{"formula": "monoclinic ordered In₀.₂Ga₀.₈Sb₀.₂P₀.₈", "sg": "Cm, no. 8", "xc": "PBEsol", "average electron effective mass [m₀]": 0.07}
{"formula": "rhombohedral PdPbF₆", "sg": "R-3, no. 148", "case": "+1% biaxial strain in the (0001) plane", "xc": "PET-MAD-S 1.6+D3(BJ) (machine-learned potential)", "lowest Γ-point phonon frequency excluding acoustic modes (imaginary reported as negative) [1/cm]": 84.89}
{"formula": "trigonal TiP₂O₆F₂", "sg": "P-3m1, no. 164", "case": "+1.5% biaxial strain in the (0001) plane", "xc": "optB88-vdW", "remark": "doubtful: it relaxed to a cell whose proportions differ from the given one's by over 8%", "mean atomic volume [Å^3/atom]": 12.2}
{"formula": "hexagonal VIrMn", "sg": "P6₃/mmc, no. 194", "xc": "PBEsol", "heat of formation [eV per atom]": -0.28}
{"formula": "orthorhombic SrSe₄", "sg": "Cmmm, no. 65", "xc": "HSE06", "remark": "doubtful: it relaxed to a cell whose proportions differ from the given one's by over 8%", "DOS near EF (about ±0.2 eV) [states/eV per atom]": 0.322}
{"formula": "tetragonal Gd₃GaO", "sg": "P-4m2, no. 115", "xc": "r2SCAN", "mean atomic volume [Å^3/atom]": 21.5}
{"formula": "orthorhombic MnO", "sg": "Cmc2₁, no. 36", "xc": "r2SCAN", "highest Γ-point phonon frequency of the simulation cell [1/cm]": 498.0, "highest spin magnetic moment among all atomic sites [Bohr magnetons]": 4.079, "experiment": "MnO (Fm-3m): ordered moment = 4.79 μB (for Mn)"}
{"formula": "Sc2NiAg", "sg": "Fm-3m", "xc": "HSE06", "remark": "doubtful: it includes the strain energy of another functional's geometry", "heat of formation [eV per atom]": -0.33}
{"formula": "rhombohedral Rb₃MoO₃F₃", "sg": "R3, no. 146", "xc": "PBEsol", "remark": "without LO-TO splitting", "highest optical phonon frequency at Γ [1/cm]": 885}
{"formula": "MoCo2Au2", "sg": "P-3m1", "xc": "HSE06", "heat of formation [eV per atom]": 0.12}
{"formula": "Ca2AlBiO6", "sg": "I4/m", "xc": "r2SCAN", "average electron effective mass [m₀]": 0.41}
{"formula": "tetragonal LaCuNiGe₂", "sg": "I-4m2, no. 119", "xc": "WC", "heat of formation [eV per atom]": -0.66}
{"formula": "cubic HfAuGa", "sg": "F-43m, no. 216", "xc": "PET-OMat-S (machine-learned potential)", "mean atomic volume [Å^3/atom]": 20.5}
{"formula": "Mg2Zn2SeTe3", "sg": "P-4m2", "case": "on the lattice of Cd2Zn2SeTe3", "xc": "MACE-MPA-0 (machine-learned potential)", "lowest Γ-point phonon frequency excluding acoustic modes (imaginary reported as negative) [1/cm]": 44.46}
{"formula": "tetragonal Li₂HfZnIn₂", "sg": "I4mm, no. 107", "xc": "HSE06", "mean atomic volume [Å^3/atom]": 18.2}
{"formula": "Cs2SiS3", "sg": "C2/m", "case": "-0.75% uniaxial strain along [010]", "xc": "HSE06", "calculated bandgap energy [eV]": 4.04}